DFT results

r2SCAN+rVV10 predicts that Br$_{6}$IrTl (space group C2/m, #12) has an electron effective mass of 1.90 m0.
r2SCAN meta-GGA predicts that orthorhombic Gd$_{2}$O$_{5}$Ti has an electron effective mass of 2.60 m0.
r2SCAN+rVV10 predicts that RbK2Tl3I6 (space group C2/m) has an electron effective mass of 0.45 m0.
r2SCAN meta-GGA gives α-CaN$_{2}$Si an electron effective mass of 2.10 m0.
r2SCAN+rVV10 predicts that CsInCl2F2 (space group P4/mmm) has an electron effective mass of 0.43 m0.
r2SCAN meta-GGA predicts that Li$_{2}$MgS$_{4}$Si (space group Pmn2$_{1}$, #31) has an electron effective mass of 0.65 m0.
r2SCAN meta-GGA gives GeNb$_{2}$O$_{6}$ (space group C2/c, #15) an electron effective mass of 1.90 m0.
r2SCAN+rVV10 gives BSeF (space group P3m1) an electron effective mass of 0.38 m0.